DFT results

compound  functional  remark  work function of the parted electrode [eV]  unrelaxed work of separation [J/m²]
Nb<sub>3</sub>Pb in contact with a-Al<sub>2</sub>O<sub>3</sub>  r²SCAN  a learned potential made the glass  4.191  0.800